- C3Ti5Zn2 (R-3m): r2SCAN meta-GGA ΔH_f -0.71 eV atom⁻¹
- Zr6In2H (Fm-3m): r2SCAN meta-GGA ΔH_f -0.37 eV atom⁻¹
- Fe4V3WZr4 (Amm2): r2SCAN meta-GGA ΔH_f -0.10 eV atom⁻¹
- Ge3Mn5 (C2/c): r2SCAN meta-GGA ΔH_f -0.13 eV atom⁻¹
- Ba4Sb2O9 (P63/mmc): r2SCAN meta-GGA ΔH_f -2.47 eV atom⁻¹
- Rb3UNp3Se8 (R-3m): r²SCAN+rVV10 ΔH_f -1.71 eV atom⁻¹
- ordered K0.5Na0.5CaBr3 (R3): r²SCAN+rVV10 ΔH_f -2.12 eV atom⁻¹
- Bi2FeO9Ra3 (P-3m1): r²SCAN+U ΔH_f -2.06 eV atom⁻¹
- CrGaZn2 (P4/mmm): r2SCAN meta-GGA ΔH_f -0.06 eV atom⁻¹
- C8H24O4P2S (P42/nmc): r²SCAN+rVV10 ΔH_f -0.41 eV atom⁻¹
- ordered Ba0.5Ca0.5LaTe2 (P2/m): r²SCAN+rVV10 ΔH_f -1.87 eV atom⁻¹
- CoFr3H6 (Fm-3m): r2SCAN meta-GGA ΔH_f -0.21 eV atom⁻¹